First-principles data

orthorhombic MoVS$_4$ (Pmma), two-dimensional crystal, 2 layers thick by PBE+D3(BJ) -> density of electronic states g(E) within roughly 0.2 eV on either side of the Fermi level 0.539 states/eV per atom